Task: estimate the PET-OMAD-S (machine-learned potential) result for Zr8CN2 in C2/m.
Answer: V/N 17.4 Å³ per atom

Q: What does PBEsol+DMFT give for Co4Fe3Ni in P-6m2?
A: The largest long-lived d-shell local moment in the paramagnetic state is 1.432 μB, the instantaneous d-shell moment (maximum over sites) is 2.221 μB and the quasiparticle mass renormalisation is 2.480.